{"formula": "trigonal MoW3Hg2Se6S2", "sg": "P-3m1", "xc": "r2SCAN+rVV10", "magnetic moment per atom [μB/atom]": 0.00}
{"formula": "monoclinic Pt6SbAsTe2", "sg": "P2_1/m", "xc": "r2SCAN+D4", "modulus of rigidity (G) [GPa]": 29, "Young's modulus of elasticity [GPa]": 78}